| formula | symmetry | case | method | result |
|---|---|---|---|---|
| trigonal Hf2N2S | #164 | 300 K | r2SCAN | lattice thermal conductivity κL in the a direction 16 W/m-K; lattice thermal conductivity along [010] 16 W/m-K; κL,c 8.5 W/m-K |
| rhombohedral CoGeTe3 | #148 | 600 K | r²SCAN+rVV10 | lattice component of thermal conductivity (κl) 5.0 W/m-K; lattice thermal conductivity without isotope scattering 5.0 W/m-K; κph with boundary scattering for 100 nm grains 2.8 W/m-K; lattice thermal diffusivity (D_lat) 3.1 mm²/s; ρc_v 1.59 MJ/(m³ K); mode-heat-capacity-weighted average anharmonic linewidth as a percentage of frequency 3.5 |
| tetragonal NbOBr3 | #113 | 600 K | r²SCAN+rVV10 | lattice component of thermal conductivity (κl) 1.3 W/m-K; lattice thermal conductivity without isotope scattering 1.3 W/m-K; κph with boundary scattering for 100 nm grains 1.2 W/m-K; lattice thermal diffusivity (D_lat) 0.82 mm²/s; ρc_v 1.54 MJ/(m³ K); mode-heat-capacity-weighted average anharmonic linewidth as a percentage of frequency 6.3 |
| monoclinic Mn2VSbO6 | #14 | 300 K | r²SCAN+U | lattice component of thermal conductivity (κl) 4.9 W/m-K; lattice thermal conductivity without isotope scattering 4.9 W/m-K; κph with boundary scattering for 100 nm grains 3.5 W/m-K; lattice thermal diffusivity (D_lat) 1.6 mm²/s; ρc_v 2.98 MJ/(m³ K); mode-heat-capacity-weighted average anharmonic linewidth as a percentage of frequency 2.4 |